Computed values

## bare Ru(0001) versus amorphous SiO2 with 4.1 F per nm², initial uptake of tricarbonyl(trimethylenemethane)ruthenium after the inhibitor (dimethylamino)trimethylsilane (100 Pa; a full layer wherever it stays), precursor at 10 Pa
transition-state theory on rev-vdW-DF2//r2SCAN+rVV10 (no better than guessing on published processes) results
remark: this method missed its lab check on sticking probabilities; first steps on ideal surfaces, not a film's selectivity; one patch of a glass that a learned potential made; the slab has a lower form; this approach missed its lab check on selectivity; uptake on Ru(0001) is rough; uptake on fluorinated SiO2 is rough
log10 of the uptake rate on Ru(0001) over that on fluorinated SiO2 (150 °C): 3.4
log10 of the uptake rate on Ru(0001) over that on fluorinated SiO2 (250 °C): 2.4
log10 of the uptake rate on Ru(0001) over that on fluorinated SiO2 (350 °C): 1.7